1. the aqueous cleavage of the Sn-O bond of Sn(OH)-OSnOH (a cluster model of SnO) by water, 3 further explicit waters, in pure water, hydrolysis: r2SCAN-D4/SMD//B3LYP-D4 (remark: this method missed its lab check; no saddle was found, so a constrained structure stands in for it; includes the metal's uptake of water; the metal may hold too few waters; forms with a further bridge, which can be much lower, were left out) Gibbs energy of the activated complex for tin–oxygen bond rupture minus that of the isolated reactants at 25 °C -64.2 kJ/mol
2. the aqueous cleavage of the Y-O bond of Y(OH)F(H2O)-OY(OH)2(H2O) (a cluster model of Y2O3) by OH⁻, 3 further explicit waters, etchant at 1 mol/L, hydrolysis: PBE0-D3(BJ)/SMD//B3LYP-D4 (remark: this method missed its lab check; includes the metal's uptake of water; the metal may hold too few waters; forms with a further bridge, which can be much lower, were left out) Gibbs energy of the activated complex for yttrium–oxygen bond rupture minus that of the isolated reactants at 25 °C -32.5 kJ/mol, G$_{rel}$ of the product complex (25 °C, reference: infinitely separated reactants) -39.1 kJ/mol